Simulation summary

Within PBEsol+SOC, CsCl-type SiRu [Pm-3m] is found to have a volume of 12.3 Å³/atom.

layered LiCoO2 [R-3m] was studied in GW (G₀W₀@PBEsol), where its computed lowest direct bandgap equals 1.891 eV.